When orthorhombic Ca4Ni2O7 (Cmce, #64) is calculated with PBE+U, the unit cell dimension a is 12.12 Å, the unit-cell edge length b is 5.305 Å and the unit-cell parameter c is 10.02 Å.
When tetragonal Rb2BaV4O12 (P4/mmm, #123) is calculated with PBE+U, the unit cell dimension a is 8.200 Å and the unit-cell parameter c is 5.726 Å.
When Mn2IrSi2 (Pnnm) is calculated with DFT (PBE), the unit cell dimension a is 7.595 Å, the unit-cell edge length b is 10.53 Å and the unit-cell parameter c is 3.389 Å.
We ran DFT (r2SCAN) on orthorhombic Cd4Se2STe (Pmm2, #25) ([100] axis strained uniaxially by -3%) and found that its unit cell dimension a is 4.241 Å, its unit-cell edge length b is 8.753 Å, its unit-cell parameter c is 6.280 Å, its density ρ is 5.466 g/cc, its ⟨dNN⟩ is 2.623 Å and its shortest bond length from Se to its first coordination sphere is 2.653 Å.
When tetragonal Mo2Co2Ni (I4/mmm, #139) ((110) plane strained biaxially by +2.25%) is calculated with DFT (PBEsol), the unit cell dimension a is 2.586 Å, the unit-cell parameter c is 18.66 Å, the density ρ is 9.823 g/cc, the ⟨dNN⟩ is 2.480 Å, the shortest bond length from Mo to its first coordination sphere is 2.574 Å and the longest Mo bond length in the first coordination shell is 2.647 Å.
When rhombohedral Cr3Co3O8 (R-3m, #166) is calculated with PBE+U, the unit cell dimension a is 5.960 Å and the unit-cell parameter c is 14.37 Å.
When rhombohedral Sn2CGe (R3m, #160) is calculated with DFT (PBEsol), the unit cell dimension a is 3.899 Å, the unit-cell parameter c is 19.84 Å, the density ρ is 6.141 g/cc, the ⟨dNN⟩ is 2.316 Å, the shortest bond length from Sn to its first coordination sphere is 2.197 Å and the longest Sn bond length in the first coordination shell is 2.331 Å.
We ran DFT (PBEsol) on orthorhombic Hf3CoRu2B3 (Amm2, #38) ((100) plane strained biaxially by +2%) and found that its unit cell dimension a is 3.144 Å, its unit-cell edge length b is 11.29 Å, its unit-cell parameter c is 6.392 Å, its density ρ is 12.14 g/cc, its ⟨dNN⟩ is 2.356 Å and its shortest bond length from Hf to its first coordination sphere is 2.498 Å.